| Compound | Symmetry | Case | Functional | Remark | Result |
|---|---|---|---|---|---|
| CeNO4 | Cmcm | +1.5% uniaxial strain along [100] | DFT (PBE) | - | lattice constant a 5.365 Å; lattice constant b 9.091 Å; lattice constant c 8.443 Å; density 3.518 g/cm³; mean distance to the nearest neighbour 1.567 Å; shortest distance from N to its first shell of neighbours 1.293 Å |
| In3AlSb4 | Cm | biaxially strained by +3% in the (010) plane | r2SCAN meta-GGA | doubtful | energy relative to the unstrained cell 17.03 meV/atom |
| SnSiGe2 | R3m | biaxially strained by +0.8% in the (0001) plane | GFN1-xTB (tight binding) | - | energy relative to the unstrained cell 1.090 meV/atom; mean in-plane stress, positive in tension 0.933 GPa |
| MgZnSe2 | Pmn21 | - | DFT (PBEsol) | - | energy of formation -0.93 eV per atom |